Q: What does DFT (r2SCAN) give for W₅Ta₂ in R3̄m?
A: The electronic DOS in a window of about ±0.4 eV centered on the Fermi energy is 0.395 states/eV per atom.

Q: What does HISS give for a substitutional Zr impurity at the Ti site in TiLa₃Sb₅ in P6₃/mcm (substitution level 1/4)?
A: The electronic DOS in a window of about ±0.4 eV centered on the Fermi energy is 0.247 states/eV per atom.

Task: estimate the r2SCAN+rVV10 result for CaGaAl2 in Pnma.
Answer: electronic DOS in a window of about ±0.4 eV centered on the Fermi energy 0.301 states/eV per atom

Q: What does DFT (r2SCAN) give for a substitutional Mg impurity at the Ag site in AgPt₃ in I4/mmm (substitution level 1/8)?
A: The electronic DOS in a window of about ±0.4 eV centered on the Fermi energy is 0.999 states/eV per atom.

Q: What does MS-B86bl give for Mg substituting for Co in Heusler NbCo2Al in Fm-3m (25% Mg)?
A: The electronic DOS in a window of about ±0.4 eV centered on the Fermi energy is 0.374 states/eV per atom, the spin polarization ratio near the Fermi energy is 56.08 %, the total magnetic moment per cell is 2.984 μB and the maximum site-projected spin moment is 1.394 μB.

Q: What does r2SCAN+SOC give for a neutral Zr vacancy (3-fold site) in Zr₈N₂O in C2/m (cell size N_atoms = 33)?
A: The electronic DOS in a window of about ±0.4 eV centered on the Fermi energy is 0.653 states/eV per atom.

Q: What does DFT (PBEsol) give for GaCoFeRu in F4̄3m?
A: The electronic DOS in a window of about ±0.4 eV centered on the Fermi energy is 0.771 states/eV per atom, the spin polarization ratio near the Fermi energy is 17.74 % and the maximum site-projected spin moment is 2.819 μB.

Q: What does DFT (PBEsol) give for PtSe in P63/mmc?
A: The electronic DOS in a window of about ±0.4 eV centered on the Fermi energy is 0.549 states/eV per atom.